DFT results

Task: estimate the PET-MAD-S 1.6 (machine-learned potential) result for the S_Te defect in monoclinic InNbSe₂Te₂ [P2/m] (substituted fraction x = 1/8) (remark: doubtful: it includes the strain energy of another functional's geometry).
Answer: substitution energy E_sub -0.84 eV

Q: What does LDA give for the Al_Zr defect in trigonal ordered Hf₀.₅Zr₀.₅S₂ [P-3m1] (substituted fraction x = 1/4)?
A: The substitution energy E_sub is 3.02 eV.

Task: estimate the PET-MAD-S 1.6 (machine-learned potential) result for the Au_Ir defect in tetragonal TaIrCo₂ [P4/mmm] (substituted fraction x = 1/8).
Answer: substitution energy E_sub 1.17 eV

Q: What does PBEsol give for the C_N defect in cubic Ti₃Zn₃N [Fd-3m] (substituted fraction x = 1/4)?
A: The substitution energy E_sub is 2.20 eV.